Calculated properties

According to binary-encounter-Bethe (BEB) theory on G0W0 levels//ωB97X-D3(BJ), gaseous Si(OH)(OEt) (name: ethoxo(hydroxo)silicon) (remark: not checked against measurements) has an electron-impact ionization rate coefficient (Maxwellian electrons, kT = 2 eV) of 3e-16 m³/s, an electron-impact ionization rate coefficient (Maxwellian electrons, kT = 3 eV) of 2.4e-15 m³/s, an electron-impact ionization rate coefficient (Maxwellian electrons, kT = 5 eV) of 1.6e-14 m³/s and an electron-impact ionization rate coefficient (Maxwellian electrons, kT = 10 eV) of 8.5e-14 m³/s.
According to binary-encounter-Bethe (BEB) theory on G0W0 levels//ωB97X-D3(BJ), gaseous GeCl(OH)2 (name: chlorodihydroxogermanium) (remark: not checked against measurements) has an electron-impact ionization rate coefficient (Maxwellian electrons, kT = 2 eV) of 2e-16 m³/s, an electron-impact ionization rate coefficient (Maxwellian electrons, kT = 3 eV) of 1.8e-15 m³/s, an electron-impact ionization rate coefficient (Maxwellian electrons, kT = 5 eV) of 1.2e-14 m³/s and an electron-impact ionization rate coefficient (Maxwellian electrons, kT = 10 eV) of 6.8e-14 m³/s.
At the binary-encounter-Bethe (BEB) theory on Hartree-Fock orbitals with an ωB97M-V threshold level, gaseous La(NH2)(NEtMe)2 (name: amidobis(ethylmethylamido)lanthanum) (remark: not checked against measurements) shows an electron-impact ionization rate coefficient (Maxwellian electrons, kT = 2 eV) of 1.4e-15 m³/s, an electron-impact ionization rate coefficient (Maxwellian electrons, kT = 3 eV) of 8.2e-15 m³/s, an electron-impact ionization rate coefficient (Maxwellian electrons, kT = 5 eV) of 4.4e-14 m³/s and an electron-impact ionization rate coefficient (Maxwellian electrons, kT = 10 eV) of 2.1e-13 m³/s.
At the binary-encounter-Bethe (BEB) theory on G0W0 levels//ωB97X-D3(BJ) level, gaseous InMe2(NH3) (name: amminedimethylindium) (remark: not checked against measurements) shows an electron-impact ionization rate coefficient (Maxwellian electrons, kT = 2 eV) of 1.5e-15 m³/s, an electron-impact ionization rate coefficient (Maxwellian electrons, kT = 3 eV) of 7e-15 m³/s, an electron-impact ionization rate coefficient (Maxwellian electrons, kT = 5 eV) of 3.1e-14 m³/s and an electron-impact ionization rate coefficient (Maxwellian electrons, kT = 10 eV) of 1.3e-13 m³/s.
According to binary-encounter-Bethe (BEB) theory on Hartree-Fock orbitals with an ωB97M-V threshold, gaseous Y(NHMe)3 (name: tris(methylamido)yttrium) (remark: not checked against measurements) has an electron-impact ionization rate coefficient (Maxwellian electrons, kT = 2 eV) of 9.2e-16 m³/s, an electron-impact ionization rate coefficient (Maxwellian electrons, kT = 3 eV) of 5.8e-15 m³/s, an electron-impact ionization rate coefficient (Maxwellian electrons, kT = 5 eV) of 3.2e-14 m³/s and an electron-impact ionization rate coefficient (Maxwellian electrons, kT = 10 eV) of 1.5e-13 m³/s.
According to binary-encounter-Bethe (BEB) theory on G0W0 levels//ωB97X-D3(BJ), gaseous SnS2 (name: tin disulfide) (remark: not checked against measurements) has an electron-impact ionization rate coefficient (Maxwellian electrons, kT = 2 eV) of 6.2e-16 m³/s, an electron-impact ionization rate coefficient (Maxwellian electrons, kT = 3 eV) of 4.5e-15 m³/s, an electron-impact ionization rate coefficient (Maxwellian electrons, kT = 5 eV) of 2.5e-14 m³/s and an electron-impact ionization rate coefficient (Maxwellian electrons, kT = 10 eV) of 1.1e-13 m³/s.
At the binary-encounter-Bethe (BEB) theory on G0W0 levels//ωB97X-D3(BJ) level, gaseous Co(tBu-dad) (name: (1,4-di-tert-butyl-1,4-diazabutadiene)cobalt) (remark: not checked against measurements; a ground state's spin is unsure) shows an electron-impact ionization rate coefficient (Maxwellian electrons, kT = 2 eV) of 2.5e-15 m³/s, an electron-impact ionization rate coefficient (Maxwellian electrons, kT = 3 eV) of 1.3e-14 m³/s, an electron-impact ionization rate coefficient (Maxwellian electrons, kT = 5 eV) of 6.3e-14 m³/s and an electron-impact ionization rate coefficient (Maxwellian electrons, kT = 10 eV) of 2.9e-13 m³/s.
According to binary-encounter-Bethe (BEB) theory on G0W0 levels//ωB97X-D3(BJ), gaseous FeCl(CO)2 (name: dicarbonylchloroiron) (remark: not checked against measurements; a ground state's spin is unsure) has an electron-impact ionization rate coefficient (Maxwellian electrons, kT = 2 eV) of 4.2e-16 m³/s, an electron-impact ionization rate coefficient (Maxwellian electrons, kT = 3 eV) of 2.9e-15 m³/s, an electron-impact ionization rate coefficient (Maxwellian electrons, kT = 5 eV) of 1.7e-14 m³/s and an electron-impact ionization rate coefficient (Maxwellian electrons, kT = 10 eV) of 8.6e-14 m³/s.
At the binary-encounter-Bethe (BEB) theory on G0W0 levels//ωB97X-D3(BJ) level, gaseous BMe2(OMe) (name: methoxydimethylborane) (remark: not checked against measurements) shows an electron-impact ionization rate coefficient (Maxwellian electrons, kT = 2 eV) of 1.7e-16 m³/s, an electron-impact ionization rate coefficient (Maxwellian electrons, kT = 3 eV) of 1.8e-15 m³/s, an electron-impact ionization rate coefficient (Maxwellian electrons, kT = 5 eV) of 1.4e-14 m³/s and an electron-impact ionization rate coefficient (Maxwellian electrons, kT = 10 eV) of 8.2e-14 m³/s.
At the binary-encounter-Bethe (BEB) theory on G0W0 levels//ωB97X-D3(BJ) level, gaseous AsFCl (name: chlorofluoroarsenic) (remark: not checked against measurements) shows an electron-impact ionization rate coefficient (Maxwellian electrons, kT = 2 eV) of 2e-16 m³/s, an electron-impact ionization rate coefficient (Maxwellian electrons, kT = 3 eV) of 1.6e-15 m³/s, an electron-impact ionization rate coefficient (Maxwellian electrons, kT = 5 eV) of 1e-14 m³/s and an electron-impact ionization rate coefficient (Maxwellian electrons, kT = 10 eV) of 5.5e-14 m³/s.
According to binary-encounter-Bethe (BEB) theory on G0W0 levels//ωB97X-D3(BJ), gaseous Hf(NCO)2 (name: bis(isocyanato)hafnium) (remark: not checked against measurements) has an electron-impact ionization rate coefficient (Maxwellian electrons, kT = 2 eV) of 9.7e-16 m³/s, an electron-impact ionization rate coefficient (Maxwellian electrons, kT = 3 eV) of 5.2e-15 m³/s, an electron-impact ionization rate coefficient (Maxwellian electrons, kT = 5 eV) of 2.5e-14 m³/s and an electron-impact ionization rate coefficient (Maxwellian electrons, kT = 10 eV) of 1.1e-13 m³/s.
At the binary-encounter-Bethe (BEB) theory on G0W0 levels//ωB97X-D3(BJ) level, gaseous RhCp (name: (cyclopentadienyl)rhodium) (remark: not checked against measurements) shows an electron-impact ionization rate coefficient (Maxwellian electrons, kT = 2 eV) of 1.9e-15 m³/s, an electron-impact ionization rate coefficient (Maxwellian electrons, kT = 3 eV) of 9.8e-15 m³/s, an electron-impact ionization rate coefficient (Maxwellian electrons, kT = 5 eV) of 4.4e-14 m³/s and an electron-impact ionization rate coefficient (Maxwellian electrons, kT = 10 eV) of 1.8e-13 m³/s.
According to binary-encounter-Bethe (BEB) theory on G0W0 levels//ωB97X-D3(BJ), gaseous Ti(NEtMe) (name: (ethylmethylamido)titanium) (remark: not checked against measurements; a ground state's spin is unsure) has an electron-impact ionization rate coefficient (Maxwellian electrons, kT = 2 eV) of 2.2e-15 m³/s, an electron-impact ionization rate coefficient (Maxwellian electrons, kT = 3 eV) of 9.8e-15 m³/s, an electron-impact ionization rate coefficient (Maxwellian electrons, kT = 5 eV) of 4e-14 m³/s and an electron-impact ionization rate coefficient (Maxwellian electrons, kT = 10 eV) of 1.5e-13 m³/s.
According to binary-encounter-Bethe (BEB) theory on G0W0 levels//ωB97X-D3(BJ), gaseous NHEt (name: ethylaminyl radical) (remark: not checked against measurements) has an electron-impact ionization rate coefficient (Maxwellian electrons, kT = 2 eV) of 1.2e-16 m³/s, an electron-impact ionization rate coefficient (Maxwellian electrons, kT = 3 eV) of 1.2e-15 m³/s, an electron-impact ionization rate coefficient (Maxwellian electrons, kT = 5 eV) of 9.1e-15 m³/s and an electron-impact ionization rate coefficient (Maxwellian electrons, kT = 10 eV) of 5.2e-14 m³/s.
According to binary-encounter-Bethe (BEB) theory on Hartree-Fock orbitals with an ωB97M-V threshold, gaseous MoCl5(NMe3) (name: pentachloro(trimethylamine)molybdenum) (remark: not checked against measurements; its ionization threshold is unsure) has an electron-impact ionization rate coefficient (Maxwellian electrons, kT = 2 eV) of 4.4e-16 m³/s, an electron-impact ionization rate coefficient (Maxwellian electrons, kT = 3 eV) of 4.3e-15 m³/s and an electron-impact ionization rate coefficient (Maxwellian electrons, kT = 5 eV) of 3.2e-14 m³/s.
At the binary-encounter-Bethe (BEB) theory on G0W0 levels//ωB97X-D3(BJ) level, gaseous ReH (name: rhenium monohydride) (remark: not checked against measurements) shows an electron-impact ionization rate coefficient (Maxwellian electrons, kT = 2 eV) of 1e-15 m³/s, an electron-impact ionization rate coefficient (Maxwellian electrons, kT = 3 eV) of 5.2e-15 m³/s, an electron-impact ionization rate coefficient (Maxwellian electrons, kT = 5 eV) of 2.2e-14 m³/s and an electron-impact ionization rate coefficient (Maxwellian electrons, kT = 10 eV) of 8e-14 m³/s.
At the binary-encounter-Bethe (BEB) theory on G0W0 levels//ωB97X-D3(BJ) level, gaseous HfCl4 (name: hafnium tetrachloride) (remark: not checked against measurements) shows an electron-impact ionization rate coefficient (Maxwellian electrons, kT = 2 eV) of 2.4e-16 m³/s, an electron-impact ionization rate coefficient (Maxwellian electrons, kT = 3 eV) of 2.7e-15 m³/s, an electron-impact ionization rate coefficient (Maxwellian electrons, kT = 5 eV) of 2.1e-14 m³/s and an electron-impact ionization rate coefficient (Maxwellian electrons, kT = 10 eV) of 1.2e-13 m³/s.
According to binary-encounter-Bethe (BEB) theory on G0W0 levels//ωB97X-D3(BJ), gaseous Mo(NtBu)2F2 (name: bis(tert-butylimido)difluoromolybdenum) (remark: not checked against measurements) has an electron-impact ionization rate coefficient (Maxwellian electrons, kT = 2 eV) of 5.7e-16 m³/s, an electron-impact ionization rate coefficient (Maxwellian electrons, kT = 3 eV) of 5.2e-15 m³/s, an electron-impact ionization rate coefficient (Maxwellian electrons, kT = 5 eV) of 3.7e-14 m³/s and an electron-impact ionization rate coefficient (Maxwellian electrons, kT = 10 eV) of 2.1e-13 m³/s.
At the binary-encounter-Bethe (BEB) theory on G0W0 levels//ωB97X-D3(BJ) level, gaseous c-C3F6O (name: hexafluoropropylene oxide) (remark: not checked against measurements) shows an electron-impact ionization rate coefficient (Maxwellian electrons, kT = 2 eV) of 2.7e-17 m³/s, an electron-impact ionization rate coefficient (Maxwellian electrons, kT = 3 eV) of 4.5e-16 m³/s, an electron-impact ionization rate coefficient (Maxwellian electrons, kT = 5 eV) of 5.4e-15 m³/s and an electron-impact ionization rate coefficient (Maxwellian electrons, kT = 10 eV) of 4.6e-14 m³/s.
At the binary-encounter-Bethe (BEB) theory on G0W0 levels//ωB97X-D3(BJ) level, gaseous ScH(tBu)2 (name: bis(tert-butyl)hydridoscandium) (remark: not checked against measurements) shows an electron-impact ionization rate coefficient (Maxwellian electrons, kT = 2 eV) of 1.5e-15 m³/s, an electron-impact ionization rate coefficient (Maxwellian electrons, kT = 3 eV) of 9e-15 m³/s, an electron-impact ionization rate coefficient (Maxwellian electrons, kT = 5 eV) of 4.8e-14 m³/s and an electron-impact ionization rate coefficient (Maxwellian electrons, kT = 10 eV) of 2.2e-13 m³/s.
According to binary-encounter-Bethe (BEB) theory on G0W0 levels//ωB97X-D3(BJ), gaseous Ir(MeCp)(cod) (name: (1,5-cyclooctadiene)(methylcyclopentadienyl)iridium) (remark: not checked against measurements) has an electron-impact ionization rate coefficient (Maxwellian electrons, kT = 2 eV) of 2.7e-15 m³/s, an electron-impact ionization rate coefficient (Maxwellian electrons, kT = 3 eV) of 1.6e-14 m³/s, an electron-impact ionization rate coefficient (Maxwellian electrons, kT = 5 eV) of 8.2e-14 m³/s and an electron-impact ionization rate coefficient (Maxwellian electrons, kT = 10 eV) of 3.6e-13 m³/s.
At the binary-encounter-Bethe (BEB) theory on G0W0 levels//ωB97X-D3(BJ) level, gaseous Zn(OSiMe3) (name: (trimethylsiloxo)zinc) (remark: not checked against measurements) shows an electron-impact ionization rate coefficient (Maxwellian electrons, kT = 2 eV) of 4.9e-16 m³/s, an electron-impact ionization rate coefficient (Maxwellian electrons, kT = 3 eV) of 3.8e-15 m³/s, an electron-impact ionization rate coefficient (Maxwellian electrons, kT = 5 eV) of 2.4e-14 m³/s and an electron-impact ionization rate coefficient (Maxwellian electrons, kT = 10 eV) of 1.3e-13 m³/s.
According to binary-encounter-Bethe (BEB) theory on Hartree-Fock orbitals with an ωB97M-V threshold, gaseous PdCl2(tmeda) (name: dichloro(tetramethylethylenediamine)palladium) (remark: not checked against measurements; its ionization threshold is unsure) has an electron-impact ionization rate coefficient (Maxwellian electrons, kT = 2 eV) of 9e-16 m³/s, an electron-impact ionization rate coefficient (Maxwellian electrons, kT = 3 eV) of 6.6e-15 m³/s, an electron-impact ionization rate coefficient (Maxwellian electrons, kT = 5 eV) of 4.1e-14 m³/s and an electron-impact ionization rate coefficient (Maxwellian electrons, kT = 10 eV) of 2.1e-13 m³/s.
According to binary-encounter-Bethe (BEB) theory on G0W0 levels//ωB97X-D3(BJ), gaseous BiPh3 (name: triphenylbismuth) (remark: not checked against measurements) has an electron-impact ionization rate coefficient (Maxwellian electrons, kT = 2 eV) of 2.2e-15 m³/s, an electron-impact ionization rate coefficient (Maxwellian electrons, kT = 3 eV) of 1.5e-14 m³/s, an electron-impact ionization rate coefficient (Maxwellian electrons, kT = 5 eV) of 8.1e-14 m³/s and an electron-impact ionization rate coefficient (Maxwellian electrons, kT = 10 eV) of 3.7e-13 m³/s.